Simulation summary

HSE06@PBE predicts that RbCaBr2I (Pmma) (+2.4% uniaxial strain along [001]) has a calculated lowest direct bandgap of 4.291 eV.
HSE03 gives tetragonal lead(II) titanate (P4mm, #99) ((001)-plane biaxial strain: +1.6%) a calculated lowest direct bandgap of 2.931 eV.